First-principles data

When a neutral V_In center in InGa3AsSb3 (Pmm2, orthorhombic) (supercell size: 32 atoms, reference: pure elements) is calculated with LDA (remark: doubtful: it includes the strain energy of another functional's geometry), the E_form is 2.40 eV.
When the (110) surface of Zr3ZnO (Cmcm) (9.7 Å film) is calculated with r2SCAN, the D(E) averaged from about 0.2 eV below to about 0.2 eV above EF is 0.880 states/eV per atom.
When a Bi_Sn center (site 1 of 3) in LaPtSn2 (P21/m, monoclinic) (1 of 16 replaced) is calculated with optB88-vdW, the substitution energy E_sub is 0.37 eV.
When Zn2SnGeN4 (Pc, monoclinic) is calculated with HSE06, the calculated bandgap energy is 2.19 eV.
We ran MS2 on the (010) surface of Ga2AlPAs2 (Imm2) (11.9 Å film) (remark: doubtful: it includes the strain energy of another functional's geometry) and found that its surface formation energy is 0.71 J/m2.
We ran SevenNet-0 (machine-learned potential) on S substituting for O in Ba2OsBiO6 (R-3) (1 in 18) (remark: not the ground state) and found that its substitution energy E_sub is 1.90 eV.
We ran HSE06 on a neutral He interstitial in NaO (P63/mmc) (32-atom cell, O-rich) (remark: doubtful: it includes the strain energy of another functional's geometry) and found that its E_form is 0.76 eV.
When FePt2Ni (P4/mmm) is calculated with PBEsol, the D(E) averaged from about 0.4 eV below to about 0.4 eV above EF is 0.916 states/eV per atom, the spin polarisation in the vicinity of the Fermi level is -54.02 % and the largest atomic spin magnetic moment is 3.186 Bohr magnetons.
When a thin film exposing the (110) face of Cr3Pd2 (with a thickness of about 8 Å) is calculated with vdW-DF-C09, the workfunction is 4.74 eV.
When FeSb2O6 (P42/mnm, tetragonal) is calculated with PET-OMat-S (machine-learned potential), the mean atomic volume is 11.9 Å^3/atom.
We ran evGW0@PBEsol on a neutral V_Se center (site 1 of 2) in Zn4Se3Te (Pmm2, orthorhombic) (cell size N_atoms = 32) and found that its calculated largest spacing between adjacent energy levels near the Fermi level is 2.462 eV and its calculated highest occupied to lowest unoccupied eigenvalue gap is 2.462 eV.
We ran HSE06+D3 on CdI2-type silicon disulfide (remark: doubtful: two programs disagree under rVV10) and found that its directionally averaged hole effective mass (harmonic mean) is 0.455 m_0.
When a Nb_W center in calcium tungsten oxide (C2/c, monoclinic) (1 of 4 replaced) is calculated with PBEsol, the total magnetic moment per cell is 1 Bohr magnetons and the largest atomic spin magnetic moment is 0.128 Bohr magnetons.
When TaTiV2Si2 (P4mm, tetragonal) is calculated with PBEsol (remark: doubtful), the E_mix (ref. TaVSi and TiVSi, both P4/nmm) is -16.12 meV per atom.
We ran r2SCAN on a neutral Ga_Pd center (site 2 of 3) in La2Pd4CuGa3 (P-4m2, tetragonal) (cell size N_atoms = 30) and found that its average displacement of first-nearest-neighbor atoms away from the defect site is 0.046 Å and its largest atomic shift in the host crystal is 0.182 Å.
When the (100) In2GeSTe2 surface (I4mm, tetragonal) (8.4 Å thick film) is calculated with HSEsol, the calculated Eg^dir is 0.741 eV.
When a neutral V_Co center in CoCuAl4 (P3m1, trigonal) (cell size N_atoms = 24) is calculated with r2SCAN, the largest atomic shift in the host crystal is 0.102 Å.
When an In_Cu center (site 1 of 2) in Cu2ZnSnO4 (Pmm2, orthorhombic) (1 of 8 replaced) is calculated with HSE06+D3(BJ) (remark: doubtful: the run may have ended in a false, metastable or unconverged electronic or spin state), the D(E) averaged from about 0.4 eV below to about 0.4 eV above EF is 0.118 states/eV per atom, the spin polarisation in the vicinity of the Fermi level is -8.81 %, the total magnetic moment per cell is 2.591 Bohr magnetons and the largest atomic spin magnetic moment is 0.717 Bohr magnetons.
We ran rev-vdW-DF2 on a neutral Mo vacancy (next to 6 Se) in Mo2Se3Te (R3m) (24-atom cell, from the pure elements) and found that its E_form is 5.04 eV.
We ran r2SCAN on Sc4CuAg5 (Cmmm) and found that its mean atomic volume is 18.6 Å^3/atom.
We ran LDA on the (100) surface of GaAl2PSb2 (Imm2) (10.5 Å film) and found that its electron affinity (EA) is 4.51 eV.
We ran HSE06 on a neutral Sn vacancy (next to 3 Si and 1 Sn) in SiSn (P2/m) (24-atom cell) and found that its D(E) averaged from about 0.4 eV below to about 0.4 eV above EF is 0.198 states/eV per atom.
We ran rVV10 on ZrTiTa2Sn2Te12 (P1, triclinic) and found that its D(E) averaged from about 0.4 eV below to about 0.4 eV above EF is 0.491 states/eV per atom and its E_mix (ref. ZrTaSnTe6 and TiTaSnTe6, both Cm) is 1.936 meV per atom.
We ran TPSS on NaLiRu2O6 (C2) and found that its D(E) averaged from about 0.4 eV below to about 0.4 eV above EF is 0.477 states/eV per atom.
When the (100) PdAg5 surface (Cmmm, orthorhombic) (4.0 Å thick film) is calculated with r2SCAN (remark: doubtful), the D(E) averaged from about 0.2 eV below to about 0.2 eV above EF is 0.309 states/eV per atom.
We ran revTPSS on the (110) surface of AgBO2 (I-42d) (14.8 Å film) and found that its electron affinity (EA) is 4.25 eV.
When the (110) SrCa3Zn2 surface (P4/mmm, tetragonal) (10.5 Å thick film) is calculated with HSE06 (remark: doubtful: it includes the strain energy of another functional's geometry), the surface formation energy is 0.50 J/m2.
We ran r2SCAN on the (100) Ti3Ag surface (P4/nmm, tetragonal) (4.3 Å thick film) (remark: doubtful: the cell's symmetry or starting geometry may have kept it from a lower structure) and found that its workfunction is 3.54 eV.
We ran HSE06 on the (110) MoRu2Si surface (P4/mmm, tetragonal) (8.1 Å thick film) and found that its workfunction is 4.67 eV.
When Co substituting for Mn in MnPt7 (I4/mmm) (1 in 4) is calculated with r2SCAN, the D(E) averaged from about 0.4 eV below to about 0.4 eV above EF is 1.005 states/eV per atom, the spin polarisation in the vicinity of the Fermi level is 2.88 %, the total magnetic moment per cell is 1.623 Bohr magnetons and the largest atomic spin magnetic moment is 4.285 Bohr magnetons.
We ran TASK on a thin film exposing the (010) face of FrNa2Bi (approximately 8 Å thick, indexed in the ordered unit cell, with K on the outermost Na sites) and found that its electron affinity (EA) is 0.42 eV.
When a (0001) film of Ag3Cu (about 9 Å thick) is calculated with PBEsol+D3, the D(E) averaged from about 0.2 eV below to about 0.2 eV above EF is 0.229 states/eV per atom.